When K2Ga3 [I4/mmm, #139] is calculated with r2SCAN+rVV10, the G-modulus is 22 GPa and the elastic modulus is 52 GPa. We ran r²SCAN on ThPa2Hf2P5 [R-3m, #166] and found that its G-modulus is 62 GPa and its elastic modulus is 161 GPa. When Fe6Zn2C [Fm-3m, #225] is calculated with r²SCAN, the G-modulus is 36 GPa and the elastic modulus is 102 GPa. We ran r²SCAN on ReSbO6 [R-3, #148] and found that its G-modulus is 93.2 GPa and its elastic modulus is 195 GPa. We ran r²SCAN on Pd4BiSb12 [P1, #1] and found that its G-modulus is 23 GPa and its elastic modulus is 62 GPa. We ran r²SCAN on CaNiAl4 [Cmcm, #63] and found that its G-modulus is 59 GPa and its elastic modulus is 143 GPa. We ran r²SCAN on VNi2 [Cmcm] and found that its G-modulus is 85 GPa and its elastic modulus is 226 GPa. When Tl2TiO3 [Pnma, #62] is calculated with r2SCAN+rVV10, the G-modulus is 16 GPa and the elastic modulus is 42 GPa.